We ran PBEsol on V8Zn (space group I4/mmm, no. 139) ([100] axis strained uniaxially by -0.5%) and found that its energy relative to the unstrained cell is -0.035 meV/atom and its uniaxial stress, positive in tension is -0.103 GPa. We ran rev-vdW-DF2 on LuHI2 (space group P63/mmc) (-0.8% uniaxial strain along [11-20]) and found that its energy relative to the unstrained cell is 0.445 meV/atom and its uniaxial stress, positive in tension is -0.673 GPa. When K2TeBrCl5 (space group I4mm, no. 107) ([100] axis strained uniaxially by -2.4%) is calculated with r2SCAN, the energy relative to the unstrained cell is 1.207 meV/atom and the uniaxial stress, positive in tension is -0.565 GPa. When Sn4SO7 (space group R3, no. 146) (sheared by +1.5% between the [0001] and [1-100] axes) is calculated with PBEsol, the energy relative to the unstrained cell is 0.628 meV/atom and the shear stress is 1.110 GPa. We ran MACE-MPA-0 (machine-learned potential) on CaCu3O4 (space group Cmmm, no. 65) ([010] axis strained uniaxially by -1%) and found that its energy relative to the unstrained cell is 1.060 meV/atom and its uniaxial stress, positive in tension is -2.758 GPa. We ran HSE06 on VTi2Si2C5 (space group P3m1, no. 156) ((11-20) in-plane biaxial strain of -1.5%) (remark: doubtful) and found that its energy relative to the unstrained cell is 5.555 meV/atom and its mean in-plane stress, positive in tension is -5.225 GPa. We ran PET-OMat-S (machine-learned potential) on Si5Ge6C (space group P3m1, no. 156) ([0001] axis strained uniaxially by -0.75%) and found that its energy relative to the unstrained cell is 0.593 meV/atom and its uniaxial stress, positive in tension is -1.225 GPa. We ran Stillinger-Weber (force field) on Zn8SeTe7 (space group Pmm2, no. 25) (sheared by +3.6% between the [100] and [001] axes) and found that its energy relative to the unstrained cell is 2.956 meV/atom and its shear stress is 0.963 GPa. We ran GFN1-xTB (tight binding) on CoNiSi4 (space group Pmmn, no. 59) ((100) in-plane biaxial strain of -3%) (remark: doubtful: it relaxed to a cell whose proportions differ from the given one's by over 8%) and found that its energy relative to the unstrained cell is 14.06 meV/atom and its mean in-plane stress, positive in tension is -5.887 GPa. We ran PBEsol on GaInAl2N4 (space group C2/m) (+1.5% uniaxial strain along [001], other dimensions held) and found that its energy relative to the unstrained cell is 2.638 meV/atom and its uniaxial stress, positive in tension is 5.854 GPa. We ran vdW-DF2 on rhombohedral graphite (C) (space group R-3m) (+0.75% uniaxial strain along [11-20]) and found that its energy relative to the unstrained cell is 1.497 meV/atom and its uniaxial stress, positive in tension is 6.986 GPa. We ran r2SCAN on CsInI3 (space group R-3, no. 148) ((0001) in-plane biaxial strain of -0.75%) and found that its energy relative to the unstrained cell is 0.440 meV/atom and its mean in-plane stress, positive in tension is -0.198 GPa.